| formula | space group | case | method | remark | result |
|---|---|---|---|---|---|
| AlAmN2 | #43 | - | r²SCAN | - | net magnetic moment μ 1.50 Bohr magnetons per atom |
| antiperovskite Fe3InN | - | - | r²SCAN | - | maximum on-site magnetic moment 2.08 Bohr magnetons; volume magnetization μ0M 1.25 T; magnitude of the spin polarisation of the Fermi-level density of states 78 %; E(lowest non-FM order) − E(FM) 29 meV per magnetic atom |
| alpha-indium monochloride | - | - | r2SCAN+rVV10 | - | net magnetic moment μ 0.00 Bohr magnetons per atom |
| Mg6Nb5O17(PO4) | #1 | - | r2SCANh | - | enthalpy of formation -2.92 eV/atom |
| Zn2SbI | I-42d | (101) surface | r2SCAN+rVV10 | perhaps lowered by a distortion | surface energy σ 0.46 J/m2 |
| Y2CuAl | #38 | - | r²SCAN | - | cell volume per atom 23.4 Å³/atom |
| MgNiIr5CdB2 | #136 | - | r²SCAN | the magnetic order is undecided | maximum on-site magnetic moment 0.89 Bohr magnetons; volume magnetization μ0M 0.11 T; magnitude of the spin polarisation of the Fermi-level density of states 9 %; E(lowest non-FM order) − E(FM) 2 meV per magnetic atom |
| Hg6GeS8 | #111 | - | evGW0 from r2SCAN | - | lowest direct quasiparticle bandgap at the evGW₀ level 1.22 eV |